Computed values

formula  space group  theory  remark  formation energy [eV per atom]
Ca2IrAlO6  C2/m  vdW-DF2  doubtful: it includes the strain energy of another functional's geometry  -2.59